Computed values

Within r2SCAN, PuZn2P2 (space group P-3m1) is found to have an electronic density of states at the Fermi level N(EF) of 0.19 per eV per atom. (PH4)(HI2) (space group Cm) was studied in r2SCAN+rVV10, where its ΔHf equals -0.1 eV atom⁻¹. Within r2SCAN, Na2Bi(CO3)(PO4) (space group P21/m) is found to have an effective mass of electrons of 0.97 mₑ. cubic double perovskite Rb2KBiF6 was studied in HSE06, where its calculated smallest direct gap equals 6.21 eV, its calculated band gap in the presence of spin-orbit coupling equals 5.42 eV and its calculated lowest direct energy gap with spin–orbit effects equals 5.42 eV.